Simulation summary

We ran r2SCAN, for the best-conducting or the mean polarisation on tetragonal Pb$_{2}$In$_{2}$Ba in I4/mmm and found that its lowest plasmon energy for the electric field along the most conductive direction or averaged over directions is 10.05 eV.

When D023 Cu3Zn in I4/mmm is calculated with r2SCAN, for the best-conducting or the mean polarisation, the lowest plasmon energy for the electric field along the most conductive direction or averaged over directions is 10.42 eV.

We ran PBEsol, for the best-conducting or the mean polarisation on monoclinic CdCs$_{6}$C$_{48}$ in P2/m (wavelength: 633, thickness: 10) and found that its lowest plasmon energy for the electric field along the most conductive direction or averaged over directions is 2.19 eV.

When tetragonal ReMoO$_{6}$ in P4/mmm is calculated with r2SCAN, for the best-conducting or the mean polarisation, the lowest plasmon energy for the electric field along the most conductive direction or averaged over directions is 1.72 eV.

We ran r2SCAN, for the best-conducting or the mean polarisation on Li19Nb3Rh2Te5 in P4mm (wavelength: 633, thickness: 10) (remark: above a zero of ε1 at 2.08 eV that is too damped to count) and found that its lowest plasmon energy for the electric field along the most conductive direction or averaged over directions is 12.33 eV.

When tetragonal Al$_{3}$Li in I4/mmm is calculated with r2SCAN, for the best-conducting or the mean polarisation, the lowest plasmon energy for the electric field along the most conductive direction or averaged over directions is 14.82 eV.

We ran r2SCAN+rVV10, for the best-conducting or the mean polarisation on O1-lithium titanium disulfide and found that its lowest plasmon energy for the electric field along the most conductive direction or averaged over directions is 1.53 eV.

We ran r2SCAN, for the best-conducting or the mean polarisation on Li3MgPd2Si2 in R3m and found that its lowest plasmon energy for the electric field along the most conductive direction or averaged over directions is 2.62 eV.